Computed values

HSE06 run on single F-for-O substitution in an amorphous InGaZnO₄ model obtained by cooling at 3 K ps⁻¹, nearest neighbors of the original O atom: Ga (1.90 Å), Zn (1.92 Å), Zn (2.01 Å), In (2.30 Å) (remark: a learned potential made the glass; not checked against measurements; one site in one model; a lower form of another sort isn't counted) finished: (+/-) charge transition level below the CBM = -1.15 eV